Computed values

Crystal; Space group; System; Functional; Remark; Result
Li2AgSn2; I41/amd; -; revTPSS; -; D(E) averaged from about 0.2 eV below to about 0.2 eV above EF 0.239 states/eV per atom
AlO2SbSe2; Cmmm, #65; -; DFT-PBE; -; D(E) averaged from about 0.2 eV below to about 0.2 eV above EF 0.355 states/eV per atom
Ag7In3; C2, #5; -; DFT-PBE; -; D(E) averaged from about 0.2 eV below to about 0.2 eV above EF 0.265 states/eV per atom
Sn; Fm-3m, #225; -; DFT (LDA); -; D(E) averaged from about 0.2 eV below to about 0.2 eV above EF 0.513 states/eV per atom
HfMnO6Sr2; P4/mmm, #123; [001] axis strained uniaxially by -3%; DFT-PBE; "not the ground state; doubtful"; "D(E) averaged from about 0.2 eV below to about 0.2 eV above EF 0.169 states/eV per atom; spin polarization near the Fermi level 91.40 %; E_strain 12.13 meV per atom"
Fe3Mn; P4/mmm, #123; +2% biaxial strain parallel to (100); DFT-PBEsol; -; "D(E) averaged from about 0.2 eV below to about 0.2 eV above EF 1.007 states/eV per atom; average electron speed at the Fermi level 2.577 10⁵ m/s; spin polarization near the Fermi level 41.17 %; maximum local spin moment 2.343 μ_B; E_strain 7.872 meV per atom; average in-plane stress (tensile positive) 5.683 GPa"
HfPtSi2; Pmmm, #47; cell parameters taken from TiPtSi2; AM05; -; "D(E) averaged from about 0.2 eV below to about 0.2 eV above EF 0.436 states/eV per atom; average electron speed at the Fermi level 5.828 10⁵ m/s"
auricupride (AuCu3); -; -; DFT-PBE; -; "D(E) averaged from about 0.2 eV below to about 0.2 eV above EF 0.271 states/eV per atom; average electron speed at the Fermi level 8.549 10⁵ m/s"